Q: What does r2SCAN give for La2Ni9Sb (space group Cmmm, No. 65)?
A: The mean Bader charge on lanthanum atoms is 1.44 e, the mean Bader charge on nickel atoms is -0.30 e and the mean Bader charge on antimony atoms is -0.18 e.

Q: What does r²SCAN+rVV10 give for C3H10CdNO7P (space group Cc, No. 9)?
A: The pressure coefficient of the band gap dE_g/dP is 71.9 meV/GPa, the calculated band gap volume deformation potential is -2.57 eV, the calculated V(∂E_g^dir/∂V) is -2.93 eV and the incompressibility K is 35.7 GPa.

Q: What does r2SCAN give for Ba2Pd6P3 (space group P-62m, No. 189)?
A: The plasma frequency is 2.38 eV, the rms electron group velocity at E_F is 4.18 ×10⁵ m/s, the figure of merit ρ_0λ is 38.0 ×10⁻¹⁶ Ω m², the ħω_p,min is 2.23 eV, the ħω_p (max) is 2.64 eV and the ρλ product along the best axis is 27.2 ×10⁻¹⁶ Ω m².

Q: What does r2SCAN give for Sc5Cu2Al4 (space group Pbam)?
A: The number of 3d electrons per scandium atom in filled states is 1.9, the occupied Sc 3d band center relative to the Fermi level is -1.79 eV, the number of 3d electrons per copper atom in filled states is 9.6, the occupied Cu 3d band center relative to the Fermi level is -3.75 eV, the number of 3p electrons per aluminum atom in filled states is 2.6 and the occupied Al 3p band center relative to the Fermi level is -2.43 eV.

Task: estimate the r2SCAN result for Sr2Pt3Ga5 (space group Ibam, No. 72).
Answer: volume-normalized absorption cross section of a small nanosphere in water (400–700 nm) 23 μm²/μm³ and volume-normalized absorption cross section of a small nanosphere in water (700–1350 nm) 5.4 μm²/μm³

Q: What does r2SCAN give for Mg4Zn3 (space group R-3, No. 148)?
A: The heat of formation is -0.1 eV/atom.

Task: estimate the r2SCAN result for Mg4Au2Ge (space group R-3m).
Answer: mean Bader charge on magnesium atoms 1.56 e, mean Bader charge on gold atoms -2.37 e and mean Bader charge on germanium atoms -1.51 e

Task: estimate the r2SCAN result for LaAcO2(O2) (space group Cm, No. 8).
Answer: calculated band gap 3.9 eV

Q: What does r2SCAN give for Cu6GaO8 (space group Fm-3m)?
A: The copper electric field gradient (V_zz) is 1.58 ×10²¹ V/m², the EFG asymmetry parameter η at the Cu site is 0.29, the absolute value of the nuclear quadrupole coupling constant of copper is 8.42 MHz, the highest Cu NQR frequency is 4.27 MHz, the gallium electric field gradient (V_zz) is 4.59 ×10²¹ V/m² and the EFG asymmetry parameter η at the Ga site is 0.74.

Q: What does HSE06 give for Rb3Tm2Cu4Br13 (space group Pn-3, No. 201) (remark: 4f levels left out)?
A: The calculated minimum vertical gap between the valence and conduction bands is 3.75 eV.

Task: estimate the r²SCAN+rVV10 shifted to the HSE06 gap result for As2S3 (space group Pnma, No. 62).
Answer: long-wavelength index of refraction 3.32, ion-clamped dielectric constant 11.0, refractive index at 589 nm 4.05, long-wavelength birefringence 0.718, Δn(589 nm) 1.146 and energy at which direct absorption first reaches 1 per micrometre 1.97 eV
Experiment gives As2S3 (amorphous) a refractive index of 2.4 (infrared). Experiment gives As2S3 (orpiment, P21/c) a size of the birefringence of 0.62 (at 589 nm). Experiment gives As2S3 (phase not stated) an electronic permittivity of 7.5.

Task: estimate the r²SCAN+U result for Rb2LiPuCl6 (space group Fm-3m, No. 225).
Answer: heat of formation -2.3 eV/atom